Calculated properties

At the PET-MAD-S 1.6 (machine-learned potential) level, rhombohedral NbMo3 (R-3m) shows a min. optical phonon freq. at Γ (imag. as negative) of 131.9 cm^-1. According to HISS, a (11-20)-oriented surface of rhombohedral Ca2Mg2Cu (R-3m) (10.4 Å thick film) has an electron work function of 3.32 eV. According to vdW-DF3-opt1, the (001) surface of RhSb (Pnma) (9.5 Å film) (remark: doubtful: it includes the strain energy of another functional's geometry) has a γ_surf of 1.21 J m-2. At the r²SCAN+SOC level, a (101)-oriented surface of tetragonal TaAl (I41/amd) (10.7 Å thick film) shows an electron work function of 4.32 eV.